Simulation summary

DFT-HSE06 gives TiCoSn(100) surface (Pnma) (slab thickness = 12.4 Å) a near-Fermi-level density of states (DOS, window half-width ≈ 0.2 eV) of 0.298 states/eV per atom.
r²SCAN+SOC gives the (11-20) surface of Ba2ZnAl (R3m) (4.5 Å film) (remark: doubtful) a near-Fermi-level density of states (DOS, window half-width ≈ 0.2 eV) of 1.102 states/eV per atom.